DFT results

GGA-PBEsol predicts that the (1 0 0) surface of Ca2PdH4 (I4/mmm, #139) (8.8 Å film) has a work function φ of 3.5 eV.
r2SCAN meta-GGA gives MnCo4Ga3 (R-3m, #166) a maximum local spin moment of 3.366 μB.
GGA-PBEsol gives neutral interstitial Cu (Cu_{i}) in MgCr2Te4 (Fd-3m, #227) (28-atom cell) (remark: doubtful: the moment doesn't fit the electron count, so bands are partly filled on this k-mesh) a net spin magnetic moment per cell of 24.89 μB and a maximum local spin moment of 3.160 μB.
vdW-DF-cx predicts that neutral antisite Ir on the vanadium sublattice (Ir_{V}) in TaVMn2Ir2Al2 (P-4m2, #115) (32-atom cell) has an electronic density of states near the Fermi level (within about 0.4 eV) of 0.359 states/eV per atom.
HSE06 hybrid DFT gives the (0 0 1) surface of VIr2Al8 (Immm, #71) (5.5 Å film) an electronic density of states near the Fermi level (within about 0.2 eV) of 0.439 states/eV per atom.
PET-OMAD-S (machine-learned potential) predicts that neutral antisite Ta on the W sublattice (Ta_{W}) (site 3 of 3) in TaW3Se8 (Pmm2, #25) (24-atom cell, from the pure elements) (remark: doubtful: it includes the strain energy of another functional's geometry) has a ΔE_f of -1.0 eV.
r2SCAN meta-GGA gives Al4B4N7P (Pm) an a-axis length of 5.598 Å, a cell length b of 2.771 Å, a lattice constant c of 9.518 Å and a lattice parameter β (conventional cell) of 95.33 degrees.
r2SCAN meta-GGA predicts that the (1 0 0) surface of CeRuSi3 (I4mm, #107) (4.1 Å film) has a work function φ of 4.3 eV.